Simulation summary

At the r²SCAN+D3(BJ)-ATM level, the Ti-Rh-Pd compound Ti4RhPd in P4/mmm shows a density of states within about 0.2 eV of the Fermi level of 0.617 states/eV per atom.